DFT results

a-SiO2 with a surface OH coverage of 4.1 per nm², H2 adsorbed on a full inhibitor layer of butanoic acid (bound by nPrCOOH + OH* → C4H7O2* + H2O; 3.4 per nm²), surface cell area 1.45 nm² by r2SCAN+rVV10 (remark: one patch of a glass that a learned potential made; the slab has a lower form) => shortest distance from the molecule's H to the surface's O 2.61 Å, net Bader charge of the adsorbed molecule 0.00 e
a-HfO2 with a surface OH coverage of 6.7 per nm², reaction O-H* + Hf(NMe2)4 → O-Hf(NMe2)3* + HNMe2 (Hf(NMe2)4 = tetrakis(dimethylamido)hafnium) at a full inhibitor layer of (3-aminopropyl)triethoxysilane (bound by APTES + H* → SiC7H18NO2* + C2H6O; 1.7 per nm²), surface cell area 1.19 nm² by optB88-vdW//r2SCAN+rVV10 (remark: not checked against measurements; one patch of a glass that a learned potential made) => reaction energy (from the separated reactants to the adsorbed products) -0.29 eV